* PtAuBi3 (P21/m): PET-OMat-S (machine-learned potential) mean atomic volume 27.0 Å³ per atom
* CuLaCa2Ba (#123): MACE-MPA-0 (machine-learned potential) mean atomic volume 38.6 Å³ per atom
* Al2Cu3Ni2 (#12): HSE06 mean atomic volume 12.0 Å³ per atom
* In5RhSc (#123): PBEsol mean atomic volume 21.3 Å³ per atom